First-principles data

magnesium copper zirconium carbide (MgCu₂ZrC₂) in P4/mmm, no. 123, Va_Cu[0] center, 24-atom cell, from the pure elements by DFT (LDA) (remark: doubtful: it includes the strain energy of another functional's geometry) → energy of formation 2.1 eV
zirconium titanium nitride (ZrTi₃N₄) in Pm-3m, no. 221 by DFT (LDA) → N(E) within ~0.4 eV of E_F 0.429 states/eV per atom
W3MoS6Se2 in P3m1, neutral W vacancy (site 2 of 3), 36-atom cell by PBE+D3(BJ) → avg. 1NN radial relaxation around the defect (+ outward, − inward) -0.034 Å, displacement d_max of the most displaced host atom 0.126 Å
magnesium zinc oxide (MgZn₅O₆) in Cm, no. 8, Va_Zn[0] center (site 5 of 5), 36-atom cell by DFT (PBE) → avg. 1NN radial relaxation around the defect (+ outward, − inward) 0.231 Å, displacement d_max of the most displaced host atom 0.300 Å